First-principles data

rev-vdW-DF2 on r2SCAN+rVV10 geometries predicts that one Hf atom on free-standing monolayer 1T-HfS2 with one S vacancy in the upper face (remark: the same calculation in r2SCAN+rVV10 missed its lab check; a site away from the opening is lower) has an E_ads at the most favorable site, referenced to the isolated atom, positive for binding of 5.29 eV and a lowest-energy-site energy with respect to an adatom on the pristine monolayer of -0.38 eV.